DFT results

Compound  Space group  Method  Optical dielectric constant  Optical index n  Birefringence magnitude  R (below E<sub>g</sub>)  High-frequency polarizability α<sub>∞</sub> [Å³ per formula unit]  observed
InSe (indium(II) selenide)  C2/m  HSE06  7.44  2.73  0.414  0.215  9.69  InSe (phase not stated): electronic permittivity 4.9 (along c)